DFT results

Task: estimate the r2SCAN on HSE06 geometries result for rhenium on the gallium site in monoclinic InGaZnO₄ [P2/m, #10] (Ga and Zn ordered in rows, charge +3, spin 1/2, about Cs symmetry, nucleus: In with 6 O at 2.11 to 2.36 Å, 3.72 Å from the atom with the most spin, mean of 2 alike) (remark: the isotropic part lacks core polarization).
Answer: ¹¹⁵In isotropic hyperfine constant 20.5 MHz and b(¹¹⁵In) (A∥ = a + 2b) 1.36 MHz

Q: What does r2SCAN on HSE06 geometries give for sulfur on the oxygen site in bixbyite In₂O₃ (charge +1, spin 1/2, about C1 symmetry, nucleus: In with 5 O at 2.09 to 2.22 Å and 1 S at 2.81 Å, 2.81 Å from the atom with the most spin) (remark: this charge is never the stable one; the isotropic part lacks core polarization)?
A: The ¹¹⁵In isotropic hyperfine constant is -55.5 MHz and the b(¹¹⁵In) (A∥ = a + 2b) is 7.99 MHz.